Q: What does DD-PBE0 on HSE06 geometries give for a Ti interstitial defect in diamond cubic Si [Fd-3m, cubic] (charge 0, spin 1, about C3v symmetry, nucleus: Si with 4 Si at 2.33 to 2.36 Å, 4.8 Å from the atom with the most spin, mean of 3 alike) (remark: the ground state is unsure)?
A: The Voronoi spin population of the atom is 0.010 electrons.

Task: estimate the HSE06 result for a Hg dopant on a Sn site in rutile SnO2 (charge -1, spin 1/2, about C2h symmetry, nucleus: Sn with 6 O at 1.97 to 2.08 Å, 3.22 Å from the atom with the most spin, mean of 2 alike).
Answer: Voronoi spin population of the atom -0.001 electrons, s contribution to the site's PAW-sphere spin magnetisation -0.002 electrons, Np↑ − Np↓ in the atom's PAW sphere -0.001 electrons and d-projected spin magnetization within the atom's PAW sphere 0.001 electrons

Q: What does PBEsol on HSE06 geometries give for Ti on Si's site next to interstitial H in 4H-SiC [P63mc] (4H polytype, charge 0, spin 1/2, on the quasi-cubic site of Si, about Cs symmetry, nucleus: Si with 4 C at 1.88 to 1.91 Å, 3.39 Å from the atom with the most spin) (remark: this charge is never the stable one)?
A: The Voronoi spin population of the atom is 0.023 electrons.

Q: What does HSE06 give for a Li dopant on a Ga site in cubic GaP (charge -1, spin 1/2, about C3v symmetry, nucleus: P with 4 Ga at 2.36 to 2.38 Å, 3.75 Å from the atom with the most spin, mean of 3 alike)?
A: The Voronoi spin population of the atom is 0.051 electrons, the s contribution to the site's PAW-sphere spin magnetisation is 0.002 electrons and the Np↑ − Np↓ in the atom's PAW sphere is 0.032 electrons.

Task: estimate the PBEsol on HSE06 geometries result for a Pt dopant on a Ge site in rutile GeO2 (charge +1, spin 1/2, about D2h symmetry, nucleus: Pt with 6 O at 1.91 to 1.95 Å, part of the defect and with the most spin).
Answer: Voronoi spin population of the atom 0.319 electrons

Task: estimate the HSE06 result for a Li interstitial defect complexed with a N dopant on an O site in baddeleyite-type HfO2 (charge +1, spin 1/2, on the O site with 3 Hf at a mean 2.08 Å, about C1 symmetry, nucleus: Hf with 6 O at 2.03 to 2.25 Å and 1 N at 2.22 Å, 2.22 Å from the atom with the most spin) (remark: this charge is never the stable one).
Answer: Voronoi spin population of the atom -0.003 electrons and d-projected spin magnetization within the atom's PAW sphere -0.005 electrons

Q: What does r2SCAN on HSE06 geometries give for N on O's site next to a vacancy of La in hexagonal La2O3 [P-3m1] (charge -3, spin 1/2, on the O site with 6 La at a mean 2.73 Å, about C1 symmetry, nucleus: La with 6 O at 2.38 to 2.75 Å and 1 N at 2.74 Å, 2.74 Å from the atom with the most spin, mean of 2 alike)?
A: The Voronoi spin population of the atom is -0.003 electrons.

Q: What does r2SCAN on HSE06 geometries give for a substitutional Tc impurity in C [Fd-3m, cubic] (charge 0, spin 1/2, about D2d symmetry, nucleus: C with 4 C at 1.51 to 1.56 Å, 2.57 Å from the atom with the most spin, mean of 4 alike)?
A: The Voronoi spin population of the atom is 0.025 electrons.

Q: What does DD-PBE0 on HSE06 geometries give for an Os dopant on a Mg site in MgO [Fm-3m, cubic] (charge -1, spin 1/2, about D4h symmetry, nucleus: Os with 6 O at 2.19 to 2.43 Å, part of the defect and with the most spin)?
A: The Voronoi spin population of the atom is 0.740 electrons.

Q: What does r2SCAN on HSE06 geometries give for S on N's site next to Ti on Al's site in wurtzite AlN [P63mc] (charge +1, spin 1/2, about Cs symmetry, nucleus: Ti with 4 N at 1.91 to 2.38 Å and 1 S at 2.36 Å, part of the defect and with the most spin)?
A: The Voronoi spin population of the atom is 0.806 electrons.

Task: estimate the DD-PBE0 on HSE06 geometries result for a Li dopant on a Ga site complexed with an Al dopant on a Ga site in β-Ga2O3 (charge +1, spin 3/2, on the Ga site with 4 O at a mean 1.84 Å and the Ga site with 6 O at a mean 2.00 Å, about C1 symmetry, nucleus: Al with 6 O at 1.87 to 2.02 Å, part of the defect, 1.94 Å from the atom with the most spin) (remark: the ground state is unsure).
Answer: Voronoi spin population of the atom -0.007 electrons

Task: estimate the HSE06 result for a S dopant on an As site complexed with a Ga antisite on the As site in zinc-blende GaAs (charge 0, spin 1/2, about C1 symmetry, nucleus: As with 4 Ga at 2.45 to 2.51 Å, 3.95 Å from the atom with the most spin) (remark: sensitive to the k-mesh).
Answer: Voronoi spin population of the atom 0.060 electrons, s contribution to the site's PAW-sphere spin magnetisation 0.003 electrons, Np↑ − Np↓ in the atom's PAW sphere 0.032 electrons and d-projected spin magnetization within the atom's PAW sphere 0.001 electrons

Task: estimate the PBEsol on HSE06 geometries result for a substitutional N impurity complexed with a substitutional C impurity in diamond-cubic Ge (at the measured lattice, charge 0, spin 1/2, about C3v symmetry, nucleus: Ge with 4 Ge at 2.44 to 2.45 Å, 6.4 Å from the atom with the most spin, mean of 3 alike).
Answer: Voronoi spin population of the atom 0.010 electrons

Q: What does DD-PBE0 on HSE06 geometries give for an Os dopant on a Zr site in m-ZrO2 (charge -3, spin 1/2, about C1 symmetry, nucleus: Os with 4 O at 1.97 to 2.09 Å and 1 Zr at 2.64 Å, part of the defect and with the most spin) (remark: this charge is never the stable one)?
A: The Voronoi spin population of the atom is 0.898 electrons.

Q: What does r2SCAN on HSE06 geometries give for a Tc dopant on an In site in bixbyite In2O3 [Ia-3, cubic] (charge +1, spin 3/2, on the In site with 6 O at a mean 2.18 Å, about S6 symmetry, nucleus: Tc with 6 O at 2.04 Å, part of the defect and with the most spin)?
A: The Voronoi spin population of the atom is 2.408 electrons.

Q: What does r2SCAN on HSE06 geometries give for Ca on Y's site next to Ca on Y's site in cubic Y2O3 [Ia-3] (charge -1, spin 1/2, on the Y site with 6 O at a mean 2.28 Å and the Y site with 6 O at a mean 2.28 Å, about C1 symmetry, nucleus: Y with 6 O at 2.23 to 2.32 Å, 2.32 Å from the atom with the most spin) (remark: this charge is never the stable one)?
A: The Voronoi spin population of the atom is -0.010 electrons.

Task: estimate the HSE06 result for a Tc dopant on a Si site in beta-Si3N4 (charge +2, spin 1/2, about Cs symmetry, nucleus: Si with 4 N at 1.71 to 1.78 Å, 3.05 Å from the atom with the most spin).
Answer: Voronoi spin population of the atom 0.010 electrons, s contribution to the site's PAW-sphere spin magnetisation 0.003 electrons, Np↑ − Np↓ in the atom's PAW sphere 0.006 electrons and d-projected spin magnetization within the atom's PAW sphere 0.002 electrons

Task: estimate the r2SCAN on HSE06 geometries result for a Sc dopant on a Ga site complexed with a Mn dopant on a Ga site in wurtzite GaN (charge +1, spin 3/2, about Cs symmetry, nucleus: Sc with 4 N at 2.04 to 2.12 Å, part of the defect, 3.16 Å from the atom with the most spin).
Answer: Voronoi spin population of the atom 0.011 electrons

Q: What does PBEsol on HSE06 geometries give for an O antisite on the N site complexed with a C dopant on a N site in Si2N2O [Cmc21, orthorhombic] (charge +1, spin 1/2, about C1 symmetry, nucleus: Si with 2 O at 1.59 to 1.78 Å, 1 N at 1.69 Å and 1 C at 1.79 Å, 1.79 Å from the atom with the most spin)?
A: The Voronoi spin population of the atom is 0.019 electrons.

Task: estimate the HSE06 result for the O vacancy complexed with an Y dopant on a Hf site in zircon-type HfSiO4 (charge 0, spin 1/2, about Cs symmetry, nucleus: Y with 7 O at 2.17 to 2.36 Å, part of the defect, 3.66 Å from the atom with the most spin) (remark: this charge is never the stable one).
Answer: Voronoi spin population of the atom 0.065 electrons, s contribution to the site's PAW-sphere spin magnetisation 0.002 electrons, Np↑ − Np↓ in the atom's PAW sphere 0.013 electrons, d-projected spin magnetization within the atom's PAW sphere 0.017 electrons and f component of the site's PAW-sphere spin magnetisation 0.002 electrons

Q: What does r2SCAN on HSE06 geometries give for a Mn dopant on a Si site in zinc-blende SiGe (an ordered alloy, charge -1, spin 2, about Cs symmetry, nucleus: Si with 4 Ge at 2.39 to 2.41 Å, 3.94 Å from the atom with the most spin, mean of 2 alike) (remark: may be spin-contaminated)?
A: The Voronoi spin population of the atom is -0.005 electrons.

Q: What does HSE06 give for a Ti dopant on a Hf site complexed with a La dopant on a Hf site in HfZrO4 [Pc, monoclinic] (polar orthorhombic phase, Hf and Zr in alternate (001) planes, charge 0, spin 1/2, about C1 symmetry, nucleus: Zr with 7 O at 2.03 to 2.24 Å, 3.21 Å from the atom with the most spin) (remark: a lower, rearranged state exists)?
A: The Voronoi spin population of the atom is -0.005 electrons, the s contribution to the site's PAW-sphere spin magnetisation is -0.001 electrons and the d-projected spin magnetization within the atom's PAW sphere is -0.003 electrons.

Q: What does HSE06 give for a H interstitial defect complexed with a B dopant on an In site in zinc-blende InP (charge 0, spin 1/2, about C3v symmetry, nucleus: P with 1 H at 1.94 Å and 3 In at 2.54 Å, with the most spin) (remark: this charge is never the stable one)?
A: The Voronoi spin population of the atom is 0.536 electrons, the s contribution to the site's PAW-sphere spin magnetisation is 0.027 electrons, the Np↑ − Np↓ in the atom's PAW sphere is 0.310 electrons and the d-projected spin magnetization within the atom's PAW sphere is -0.001 electrons.